{"compound": "Tb₃Co₇Be₂", "space_group": "R3̄m", "method": "r2SCAN meta-GGA", "formation energy [eV per atom]": -0.16}
{"compound": "SrIr3B2", "space_group": "P6/mmm", "method": "r2SCAN meta-GGA", "volume [Å³ per atom]": 13.7}